First-principles data

Crystal & Method & Remark & Substitutional zinc energy relative to the most stable zinc state there [eV] & Relative energy of the substitutional Zn–vacancy pair on Rh sites, referenced to the most stable Zn state there [eV] & Interstitial or interstitialcy Zn defect energy, with the most stable Zn state there as zero [eV] \\
\hline
diffusion of zinc along a Σ7 (321)[-111] symmetrical tilt grain boundary in face-centered cubic rhodium & RPBE & the same calculation in r2SCAN missed its lab check & 0.00 & 0.73 & 1.04 \\